First-principles data

At the LDA level, ordered BeTe₀.₇₅Se₀.₂₅ (space group Amm2, #38) (under biaxial strain of +1% in the (010) plane) shows a calculated Eg of 2.2 eV.
At the HSE06 level, MgYSiGe₂ (space group P3m1, #156) shows a calculated Eg of 0.0 eV.
At the HSE06@PBE level, antifluorite Na₂O shows a calculated Eg of 3.5 eV.
According to HSE06, Y₃AuZn₂ (space group P3̄m1, #164) has a calculated Eg of 0.0 eV.
At the WC level, MnRhPtGa (space group F-43m) shows a calculated Eg of 0.0 eV.
According to DSH, Cs5AgCl4 (space group I4/mmm) has a calculated Eg of 2.6 eV.
According to r²SCAN, Mg₃Cu₃S₄Te₂ (space group P3m1, #156) (P = 2 GPa) has a calculated Eg of 0.0 eV.
According to HSE06, Co2AlGe (space group P4/mmm) has a calculated Eg of 0.0 eV.
At the HSE06 level, GeBi2Te4 (space group R-3m) shows a calculated Eg of 1.0 eV. As measured, it has a band gap of 0.23 eV.
According to vdW-DF-cx, HgCN₂ (space group P2₁/c, #14) (under biaxial strain of +3% in the (010) plane) has a calculated Eg of 2.1 eV.
According to HSE06, HgMg₃Se₃Te (space group P3m1, #156) (under biaxial strain of +1.2% in the (112̄0) plane) has a calculated Eg of 1.2 eV.
According to HISS, Rb₄Ta₃NbO₁₂ (space group Im3̄m, #229) has a calculated Eg of 3.9 eV.
According to LDA, rocksaline MgMoN₂ (under biaxial strain of +3% in the (0001) plane) has a calculated Eg of 0.2 eV.
At the HSE03 level, WFe₃Si₂ (space group P4/mmm, #123) shows a calculated Eg of 0.0 eV.
According to evGW@r2SCAN, Li₂H₄O₂BrI (space group Pmm2, #25) (+1% [001] uniaxial strain) has a calculated Eg of 7.2 eV.
According to sX-LDA, 2H-ScCuO2 (space group P63/mmc) (+2.25% shear strain between [0001] and [11-20]) has a calculated Eg of 4.2 eV. In the lab, unstrained ScCuO2 (phase not stated) shows an optical gap of 3.3 eV.
According to r2SCAN+rVV10, MoW3 (space group P4/mmm) has a calculated Eg of 0.0 eV.
At the HSE06 level, Cu₅InP (space group P4/mmm, #123) shows a calculated Eg of 0.0 eV.
According to HSE06, BaMgIn₃ (space group I4̄m2, #119) (under biaxial strain of -0.5% in the (001) plane) has a calculated Eg of 0.0 eV.
According to DSH, InB4N5 (space group Imm2) (at 4.5 GPa) (remark: doubtful: differences from other cells or methods may come from unequal k-meshes, smearings or other settings) has a calculated Eg of 3.8 eV.
According to B1WC, MgZn3SeTe3 (space group Pmm2) has a calculated Eg of 2.2 eV.
According to revTPSS, La₂CuAu (space group Amm2, #38) (cell parameters taken from La₂PtAu) has a calculated Eg of 0.0 eV.
According to r²SCAN, TaRu₂Pt (space group I4̄m2, #119) has a calculated Eg of 0.0 eV.
At the PBEsol level, AgNi₂Au₂Sn (space group Imm2, #44) shows a calculated Eg of 0.0 eV.